At the r²SCAN+D3(BJ) level, AgAuBr3Cl (Cc) shows a mean Cl NN distance of 2.333 Å and a mean Br NN distance of 2.451 Å.